Crystal  Symmetry  Theory  Result
C$_5$H$_{16}$Cl$_2$O$_9$P$_2$Zn  #2  r²SCAN+rVV10  elastic constant (C11) 34.5 GPa; elastic constant (C12) 12.5 GPa; elastic constant (C13) 8.8 GPa; elastic constant (C22) 39.2 GPa; elastic constant (C23) 12.6 GPa; elastic constant (C33) 19.0 GPa
yttrium gallium telluride (Y$_5$GaTe$_5$)  #12  r²SCAN+rVV10  elastic constant (C46) 0.1 GPa
manganese vanadium selenide (MnV$_3$Se$_6$)  #146  DFT (r2SCAN)  elastic constant (C11) 128 GPa; elastic constant (C12) 55.2 GPa; elastic constant (C13) 57.6 GPa; elastic constant (C33) 117 GPa; elastic constant (C44) 49.5 GPa; elastic constant (C14) -6.9 GPa
ordered Zr$_{0.5}$Ti$_{0.5}$Se$_2$  #10  r²SCAN+rVV10  elastic constant (C44) 12.5 GPa; elastic constant (C55) 12.5 GPa; elastic constant (C66) 47.2 GPa; elastic constant (C15) 3.6 GPa; elastic constant (C25) -3.5 GPa; elastic constant (C35) 0.1 GPa
intermetallic SrLaPd$_4$  #216  DFT (r2SCAN)  elastic constant (C11) 129 GPa; elastic constant (C12) 88.2 GPa; elastic constant (C44) 40.9 GPa
calcium lanthanum cobalt oxide (CaLa$_2$CoO$_6$)  #14  r²SCAN+U  elastic constant (C11) 238 GPa; elastic constant (C12) 131 GPa; elastic constant (C13) 104 GPa; elastic constant (C22) 186 GPa; elastic constant (C23) 89.8 GPa; elastic constant (C33) 251 GPa
bismuth zinc oxide (Bi$_2$ZnO$_4$)  #12  DFT (r2SCAN)  elastic constant (C11) 103 GPa; elastic constant (C12) 22.5 GPa; elastic constant (C13) 39.4 GPa; elastic constant (C22) 162 GPa; elastic constant (C23) 46.8 GPa; elastic constant (C33) 78.5 GPa
Sc5CS5  C2/m  DFT (r2SCAN)  elastic constant (C46) 2.0 GPa